Computed values

Pt<sub>3</sub>Sn<sub>2</sub>Ge<sub>2</sub> (C2/m) by r²SCAN -> colour CIELAB (L*) 83, colour CIELAB (a*) 2, colour CIELAB (b*) 1, colour CIELAB (C*) 2
Mg<sub>2</sub>WIr<sub>5</sub>B<sub>2</sub> (P4/mbm) by r²SCAN -> colour CIELAB (L*) 74, colour CIELAB (a*) 2, colour CIELAB (b*) -1, colour CIELAB (C*) 2